Computed values

When cubic rubidium tantalum sulfide (Rb<sub>3</sub>TaS<sub>4</sub>) [I-43m] is calculated with an optimally tuned hybrid with spin-orbit coupling, the theoretical band-gap energy is 4.59 eV.

When orthorhombic ClOTl [Pmmn] is calculated with optB86b-vdW, the density is 6.61 g cm⁻³ and the energy above the convex hull of competing phases is 8 meV per atom.

We ran r²SCAN+rVV10 on LaNiSb [P63/mmc] and found that its volume is 23.5 Å³/atom.

When hexagonal H<sub>3</sub>Ho<sub>3</sub>In<sub>2</sub>Mg<sub>3</sub>Pd [P-62m] is calculated with DFT-r2SCAN, the density is 7.01 g cm⁻³ and the total density of states (TDOS) at E<sub>F</sub> is 0.186 per eV per atom.

When cubic Zr<sub>6</sub>PbBi intermetallic [F4<sub>1</sub>32] is calculated with DFT-r2SCAN, the total magnetic moment per atom is 0.00 μB/atom.

When tetragonal rubidium beryllium cobalt oxide (Rb<sub>2</sub>BeCo<sub>2</sub>O<sub>4</sub>) [P4<sub>2</sub>/nnm] is calculated with DFT-r2SCAN, the density is 4.47 g cm⁻³ and the atomisation energy per atom is 4.49 eV per atom.

When monoclinic calcium aluminum osmium oxide (CaAlOsO<sub>5</sub>) [C2/c] is calculated with DFT-r2SCAN, the E<sub>f</sub> is -2.41 eV per atom.

We ran DFT-PBE on orthorhombic thallium iron fluoride (Tl<sub>2</sub>FeF<sub>5</sub>) [Cmc2<sub>1</sub>] and found that its volume is 20.5 Å³/atom.

When hexagonal B<sub>2</sub>P<sub>2</sub>V<sub>2</sub>W [P6<sub>3</sub>/mmc] is calculated with DFT-r2SCAN, the density is 7.87 g cm⁻³, the energy above the convex hull of competing phases is 10 meV per atom, the atomisation energy per atom is 5.93 eV per atom and the total density of states (TDOS) at E<sub>F</sub> is 0.49 per eV per atom.

We ran DFT-r2SCAN on tetragonal rubidium dysprosium selenide (RbDySe<sub>4</sub>) [P4/nbm] and found that its E<sub>f</sub> is -1.35 eV per atom.

We ran DFT-r2SCAN on CsCl-type PdZn and found that its total magnetic moment per atom is 0.00 μB/atom.

When trigonal strontium sulfide (Sr<sub>2</sub>S) [P-3m1] is calculated with DFT-PBE, the density is 3.08 g cm⁻³, the energy above the convex hull of competing phases is 108 meV per atom, the atomisation energy per atom is 3.43 eV per atom and the total density of states (TDOS) at E<sub>F</sub> is 0.60 per eV per atom.